Computed values

Task: estimate the PBE0-D3(BJ)/SMD//B3LYP-D4 result for the reaction of the OH⁻ anion with Cd(OH)(H2O)2–SH (model compound for CdS) that cleaves the Cd–S linkage in water (hydrolysis reaction, 3 additional explicit waters, etchant concentration 1 mol/L) (remark: this method missed its lab check; the metal has fewer neighbors than in many solids, so may react far more easily than its film; the metal may hold too few waters; ωB97M-V's barriers on metals are below measured ones).
Answer: overall free-energy barrier ΔG‡ (25 °C, largest climb from the reactants or any earlier minimum) 61.8 kJ/mol and log10(k_Eyring/s⁻¹) per bond at 25 °C with 1 mol/L etchant 2.0

Task: estimate the RPBE on r²SCAN geometries result for Ir diffusion via vacancies in orthorhombic rhodium monosilicide [#62] (solute Ir substituted for Si plus an Si vacancy as the starting pair, whose minimum-energy configuration has Ir on the Rh site, b < a < c) (remark: the same calculation in r2SCAN missed its lab check; may not be converged with the cell's size).
Answer: activation energy for diffusion with a frozen-in vacancy concentration 0.18 eV

Task: estimate the DFT (r2SCAN) result for Zn on In's site next to Zr on In's site in bixbyite In2O3 [Ia-3] (charge 0, on the In site with 6 O at 2.18 Å and the In site with 6 O at 2.13 to 2.23 Å) (remark: such values missed their lab check).
Answer: initial-state chemical shift of the oxygen 1s binding energy for one atom 3.1 Å from the centre of the defect, referenced to the perfect lattice 0.11 eV, initial-state chemical shift of the oxygen 1s binding energy for one atom 3.5 Å from the centre of the defect, referenced to the perfect lattice -0.33 eV, initial-state chemical shift of the oxygen 1s binding energy for one atom 3.6 Å from the centre of the defect, referenced to the perfect lattice -0.33 eV and initial-state chemical shift of the oxygen 1s binding energy for one atom 3.7 Å from the centre of the defect, referenced to the perfect lattice 0.06 eV

Q: What does PBEsol on HSE06 geometries give for a complex of a S substitutional on O and a Si vacancy defect (SO–VSi) in α-quartz silicon dioxide [#154] (charge +1, spin 1/2, about C1 symmetry, nucleus: S with 2 O at 1.57 to 1.59 Å, part of the defect and with the most spin) (remark: this charge is never the stable one)?
A: The site spin magnetisation (Voronoi-cell integration) is 0.520 electrons.

Task: estimate the r²SCAN with HSE06 band edges result for a Ru substitutional on Si (RuSi) in zircon (ZrSiO4) (remark: less sure for a partly filled d or f shell; an unsure finite-size correction; the carriers may be the host's own; a charge may not be stable; the host's gap may be too narrow).
Answer: (3-/4-) CTL above the VBM 6.12 eV and (3-/4-) CTL below the CBM 0.33 eV

Task: estimate the rev-vdW-DF2 result for the decomposition of surface-bound CH3N(C)CH2CNCH to surface-bound CH3N(C)CH2CNC and hydrogen adatom on Co(0001) (remark: not checked against measurements).
Answer: reaction energy for separately adsorbed reactants and products -0.26 eV

Task: estimate the r²SCAN with semicore states result for an O atom (bonded to 3 Ga at 1.87 to 1.93 Å) in In-Ga-O in the amorphous phase (In:Ga at. ratio 1:2) (quenched sample no. 3, free of defects) (remark: such values missed their lab check; a learned potential made the glass).
Answer: ¹⁷O quadrupole coupling C_Q (eQV_zz/h) 5.67 MHz

Task: estimate the r²SCAN+rVV10 result for the reaction Te(C2H5)2(g) → TeC2H5* + C2H5* (dissociative adsorption; TeC2H5 goes to the As atom and C2H5 to the Al atom) at two bonded surface atoms (bare Al and bare As) on clean AlAs(110) surface (lateral cell size 1.36 nm²) (remark: so low a frequency is only rough).
Answer: lower limit of the transition-state imaginary vibrational frequency 61 cm^-1

Q: What does rev-vdW-DF2//r²SCAN+rVV10 give for amorphous HfO2 with 6.7 OH per nm², after adsorbing 0.8 HF per nm² (1.20 nm² cell) (remark: a rebuilt layer, which a real surface needn't reach; one patch of a glass that a learned potential made)?
A: The vacuum-level shift ΔE_vac from the unmodified surface, with the slab-interior potential as reference is 0.10 eV.

Q: What does TASK give for the O interstitial near the amorphous Al2O3/bixbyite In2O3(001) interface (2.7 Å into the amorphous Al2O3 from interface 2, bonded to 1 Al + 1 In + 1 O at charge +2, bonded to 3 Al at charge -2) (remark: one site in one model; the defect moves or rebonds away from this site; its depth differs with its charge; the same calculation in HSE06 missed its lab check)?
A: The defect effective U parameter centered on charge state 0 is 1.48 eV.

Q: What does r²SCAN+rVV10 give for the band of the symmetric C-H stretch of CH3 bonded to Ir (one mode per cell) at the reacting site before the step Me* + H* → CH4 (earlier: CH4 dissociates at a bond to H) on Ir(111) (clean) (A_cell = 1.0 nm²)?
A: The average length of the bonds undergoing the stretching vibration is 1.091 Å and the longitudinal Cartesian force constant between the bonded atoms is 30.5 eV/Å².

Q: What does r²SCAN (VASP) give for Ir substituting for Ag at the (111) coherent twin boundary in cubic elemental silver [#225] (remark: not checked against measurements)?
A: The segregation energy at the site closest to the fault plane (negative = bound) is 0.029 eV and the ΔE_seg (most favorable site near the fault, negative = segregation favored) is 0.019 eV.

Q: What does B3LYP-D4/C-PCM give for the first saddle point on the aqueous acid-hydrolysis path with H3O⁺ for In-P bond cleavage in the InP model cluster In(OH)2(H2O)-PH2 (no further explicit waters, etchant at 1 mol/L, hydrolysis; at this point: 2 H transfers)?
A: The indium–phosphorus separation along the bond to the leaving group is 2.516 Å and the unsigned wavenumber of the imaginary mode is 1227 cm^-1.

Task: estimate the r²SCAN+rVV10 result for the reaction AlCl3* + NMe3(g) → AlCl3(NMe3)* at a top Al atom (originally bonded to 3 O) on bare alpha-Al2O3(0001) (A = 1.37 nm² per surface cell) (remark: not checked against measurements; a state may be metastable).
Answer: ΔE of ligand uptake 1.34 eV

Q: What does rev-vdW-DF2 give for Cu(CF3C(O)CC(CF3)O) adsorbed on Al/Cu-terminated η2-CuAl(001) (axes b < c < a)?
A: The net QTAIM charge on the adsorbate is -2.36 e, the Δφ on adsorption at 1.48 nm² per adsorbate is 0.60 eV and the top harmonic vibrational frequency of the adsorbed species is 1591 cm^-1.

Q: What does PBEsol on r²SCAN+rVV10 geometries give for a free-standing (010) film of 6 cation layers cut from polar orthorhombic (Pca21) Hf0.5Zr0.5O2 (polar axis c, Hf and Zr in alternate planes, 2×1 cell, bare, doped with 1 Sr for Hf and 1 O vacancy per 53 Å² cell, dopants in the outermost cation layer) (remark: the same calculation in r2SCAN+rVV10 missed its lab check; includes a lasting rearrangement of the host with the dopants in the middle; includes a rearrangement of a face with the dopants in the middle)?
A: The segregation energy relative to the film centre, negative if favourable is -1.032 eV per Sr.

Task: estimate the r²SCAN+rVV10 on rev-vdW-DF2 geometries result for an ordered monolayer of the amine C6H7N (R-NH2 → RNH2*, R = phenyl) on bare rutile GeO2(110) (remark: not checked against measurements; sensitive to the slab's thickness; a small difference, which magnifies errors; at one density or more, not every molecule is bonded to the surface).
Answer: reaction energy ΔE_r per molecule inserted into the monolayer (from 2.80 to 3.74 molecules/nm², negative if downhill) -0.9 eV and reaction energy ΔE_r per molecule inserted into the monolayer (from 3.74 to 4.20 molecules/nm², negative if downhill) -0.4 eV

Task: estimate the harmonic transition-state theory on r²SCAN+rVV10//rev-vdW-DF2 result for the surface reaction MoO2I2_ads → MoO2I_ads + I_ads on Mo(110) with 8.9 × 10¹⁴ cm⁻² of preadsorbed C (lateral cell area: 1.12 nm²) (remark: the same calculation in rev-vdW-DF2 missed its lab check on clean surfaces' barriers; the surface itself rearranges; the layer rearranges into a higher form than its reference, and a lower one may exist; the layer has a lower arrangement that the search missed; may include a further rebuilding of the surface).
Answer: log10 of the site-normalized backward rate constant in s⁻¹ at unit coverages, 300 °C 9.1

Task: estimate the DD-PBE0 result for oxygen vacancy (V_O) in amorphous aluminum tin zinc oxide with Al:Sn:Zn = 1:2:4 (site-averaged) (remark: a learned potential made the glass; not checked against measurements; in r2SCAN it would probably ionise first at most sites; a larger cell would probably lower r2SCAN's barrier at some sites).
Answer: lowest single-hop vacancy migration barrier, charge 0 1.58 eV

Task: estimate the r²SCAN ΔSCF on r²SCAN+rVV10 geometries result for a surface Ti atom (bonded to 5 O, and to C of the adsorbate; 0.9 Å below the adsorbate-free surface's top heavy atom) beside the adsorbed product of the step ZnEt2 → ZnEt* + Et* on bare rutile TiO2(110) (coverage 0.87 per nm²) (remark: its lab check passed, but had no case like this; the product may have lower forms; less sure, as electrons probably drifted into a level that the hole pulls down; less sure for a transition metal in a compound).
Answer: Ti 2p3/2 relative binding energy (substrate line set to zero) -0.50 eV and final-state term of ΔE_B(Ti 2p3/2) relative to the substrate peak 0.14 eV

Task: estimate the LAK on r²SCAN geometries result for an In atom (bonded to 7 O; to 6 O without the defect; 2.78 Å from the defect) at interstitial H (charge -1; as a hydroxyl; nearest metals In at 2.6 Å, In at 2.8 Å, In at 2.8 Å, In at 2.8 Å and Ga at 2.8 Å) in In-Ga-O in the amorphous phase (In:Ga at. ratio 2:1) (remark: such values missed their lab check, which had only other elements; a learned potential made the glass; metals trap two of the electrons, and in HSE06 such forms are almost never as stable as charge +1; includes a lasting rearrangement of the glass).
Answer: ¹¹⁵In quadrupole coupling C_Q (eQV_zz/h) 257 MHz

Task: estimate the r²SCAN+rVV10//rev-vdW-DF2 result for the reaction SiH3CH3* → SiH2CH3* + H* on Co/Si-terminated CoSi(100) precovered with 6.8 CH3 per nm² (1.17 nm² cell) (remark: the same calculation in rev-vdW-DF2 missed its lab check on clean surfaces' barriers; the layer rearranges into a higher form than its reference, and a lower one may exist; the slab's lower magnetic state isn't used).
Answer: forward activation barrier from the adsorbed reactant 0.25 eV, E_TS − E(separately adsorbed products) 0.60 eV and coverage-induced shift of the transition-state energy from its clean-surface value, both relative to the gas phase 0.92 eV

Task: estimate the harmonic transition-state theory on optB88-vdW//rev-vdW-DF2 result for the reaction Al(dmap)(CH3)2* → Al(CH3)2* + dmap* on Ni(111) (dmap: 1-dimethylamino-2-propoxide) (remark: the same calculation in rev-vdW-DF2 missed its lab check on barriers; a pose with a barely broken bond is lower; only an estimate, as no saddle converged; further bonds break past the saddle).
Answer: log10 of the forward rate constant in s⁻¹ at 200 °C -0.7, log10 of the forward rate constant in s⁻¹ at 300 °C 1.6 and log10 of the forward rate constant in s⁻¹ at 400 °C 3.2

Task: estimate the one-shot HSE06 on r²SCAN+rVV10 orbitals and geometries result for a substrate-free (100) film of beta-Ga2O3 (C2/m) made up of 6 cationic layers (hkl referred to a 12.2×3.0×5.8 Å cell, p(2×1) surface cell, clean surfaces, 1 In substituting Ga per 35 Å², dopants at the film centre) (remark: not checked against measurements; the k-mesh can miss a band edge).
Answer: ionization energy of the surface with the higher vacuum level 8.19 eV, ionisation potential referenced to the lower of the two faces' vacuum levels 8.04 eV, electron affinity referenced to the higher of the slab's two vacuum levels 4.26 eV, lower-vacuum-level-side electron affinity 4.12 eV and calculated bandgap (counting any surface states) 3.92 eV

Q: What does rev-vdW-DF2 give for a single Ag adatom on single-layer WSe2 with its in-plane lattice constant expanded by 3% in both directions (remark: the same calculation in r2SCAN+rVV10 missed its lab check on metal adatoms)?
A: The ΔE_ads from the free atom (negative = exothermic) is -0.608 eV.

Q: What does r²SCAN on r²SCAN+rVV10 geometries give for the reaction Si-O + H2S → Si-SH + H-O of one molecule with one Si-O bond in amorphous silicon oxycarbide with 9% C and no H (modelled as Si42C10O64) (at one 1.68 Å bond picked for a low transition state, with the attacked Si bonded to 3 O and 1 C, and the leaving O to 2 Si at an angle of 125° to the bond) (remark: barely checked against measurements; the glass is a bond-switching model; probably about 0.2 eV too low, to judge by coupled cluster on molecules)?
A: The energy of the transition state with respect to the separated reactants (free molecule and glass) is 0.78 eV and the E_act with respect to the molecule's most favorable state next to the bond is 0.96 eV.

Task: estimate the B3LYP-D4/C-PCM result for the fifth transition state in the aqueous cleavage of the Si-N bond of Si(NH2)2-NH in the ring Si(NH2)2NH(SiH2NH) (a cluster model of silicon nitride) by water (helped by H3PO4) (3 further explicit waters, etchant at 1 mol/L, associative path; at this point: H transfer).
Answer: silicon–nitrogen separation along the bond to the leaving group 2.052 Å and unsigned wavenumber of the imaginary mode 907 cm^-1

Task: estimate the HSE06 on r²SCAN geometries result for an H atom (of a hydroxyl; nearest O at 1.019 and 1.56 Å; its O has Zn at 2.06 Å (which has 4 O), In at 2.16 Å (5 O), In at 2.30 Å (6 O)) at interstitial H (charge +1; as a hydroxyl; nearest metals Zn at 2.3 Å, Zn at 2.4 Å, In at 2.6 Å, In at 2.8 Å and In at 2.9 Å) in In-Zn-O in the amorphous phase (In:Zn at. ratio 1:3) (remark: such values missed their lab check, which had only other elements; a learned potential made the glass).
Answer: NQCC C_Q for ²H 0.151 MHz and electric field gradient asymmetry parameter 0.08

Task: estimate the optB88-vdW//rev-vdW-DF2 result for the reaction AlH3(N(CH3)3)* → AlH3* + N(CH3)3* on Al/Co-terminated CoAl(110) precovered with 6.6 Cl per nm² (lateral cell area: 0.91 nm²) (remark: the same calculation in rev-vdW-DF2 missed its lab check on clean surfaces' barriers; no saddle was found on the path).
Answer: maximum energy along the proposed reaction path, relative to the gas-phase reactant -1.72 eV

Q: What does CCSD(T)//ωB97X-D3(BJ) give for the reaction Fe(CO)3(OH2)(g) → Fe(CO)3(g) + H2O(g) (remark: not checked against measurements; some of this molecule's thresholds have a large triples correction; spin-contaminated)?
A: The BDE(0 K) is 0.89 eV.

Task: estimate the DD-r²SCAN result for a complex of a substitutional Au impurity and interstitial Na (Au_Si–Na_i) in diamond cubic elemental silicon (net spin moment: 1 μB for charge +1, 0 μB for charge 0) (remark: the spin is unsure; such barriers missed their lab check, and real ones can be far lower).
Answer: activation barrier for capture of an electron at charge +1, Marcus model 1.17 eV and hole capture barrier from Marcus theory (initial charge state 0) 0.07 eV

Task: estimate the hybrid DFT (HSE06) result for an O antisite on the N site (ON) in sinoite (disilicon dinitride oxide) (net spin moment: 0 μB for charge +1, 1 μB for charge 0) (remark: one charge is never the lowest (negative U); such values missed their lab check).
Answer: reorganisation energy λ for q = +1, starting at the q = 0 equilibrium geometry 3.00 eV